Calculated properties

At the PET-OMat-S (machine-learned potential) level, Be₂Zn₃Se₂Te₃ [R3m] shows a lowest zone-center optical phonon frequency (negative if imaginary) of 34.50 cm⁻¹.
According to optB88-vdW, Ni₄BGe [P4/mmm] has a lowest zone-center optical phonon frequency (negative if imaginary) of 114.9 cm⁻¹.